formula, symmetry, system, theory, remark, result
RhPd2In6, P-3m1, "(11-20) surface, 6.7 Å film", DFT (r2SCAN), doubtful, density of states within about 0.2 eV of the Fermi level 0.492 states/eV per atom
NiNbTe5, "Cmcm, No. 63", "nanosheet, number of layers: 1", HSE06+D3(BJ), -, density of states within about 0.2 eV of the Fermi level 0.219 states/eV per atom
TiScN (100), "Pnma, No. 62", 10.6 Å thick layer, HSE03, "doubtful: the cells may differ in a second way, such as a distortion that only some of them made, so their differences needn't come from the stated change", density of states within about 0.2 eV of the Fermi level 0.497 states/eV per atom
C49 TiSi2, Cmcm, "(110) surface, 13.6 Å film", hybrid DFT (HSE06), -, density of states within about 0.2 eV of the Fermi level 0.215 states/eV per atom
GaRu4Sc5, "P4/mmm, No. 123", -, DFT (LDA), -, density of states within about 0.2 eV of the Fermi level 0.703 states/eV per atom
AlPdPtMg (110), "F-43m, No. 216", 13.1 Å thick layer, HISS, -, density of states within about 0.2 eV of the Fermi level 0.336 states/eV per atom
In3NiCa3Ge2 (10-10), "P-62m, No. 189", 18.9 Å thick layer, r²SCAN+rVV10, -, density of states within about 0.2 eV of the Fermi level 0.438 states/eV per atom
Ag4Mg2Sr (100), "I4/mmm, No. 139", 7.2 Å thick layer, hybrid DFT (HSE06), doubtful, density of states within about 0.2 eV of the Fermi level 0.406 states/eV per atom
Cr2ScTe4 (001), "C2/m, No. 12", 6.1 Å thick layer, TASK, -, density of states within about 0.2 eV of the Fermi level 0.522 states/eV per atom; spin polarisation near the Fermi level 82.86 %; largest spin moment on one atom 3.863 μB
TcCs2Br4I2, "I4/mmm, No. 139", -, rev-vdW-DF2, -, density of states within about 0.2 eV of the Fermi level 1.443 states/eV per atom
Co2Y3, -, "film with its surfaces parallel to the (0001) planes, thickness ≈ 12 Å", HSEsol, -, density of states within about 0.2 eV of the Fermi level 0.644 states/eV per atom
In6Mg2Sr, "Immm, No. 71", -, DFT-PBEsol, -, density of states within about 0.2 eV of the Fermi level 0.344 states/eV per atom; shear modulus (Hill average) 15.10 GPa; Young's modulus (Hill average) 40.24 GPa; Poisson's ratio (Hill average) 0.333; longitudinal speed of sound in a polycrystal 3.264 km/s; transverse speed of sound in a polycrystal 1.635 km/s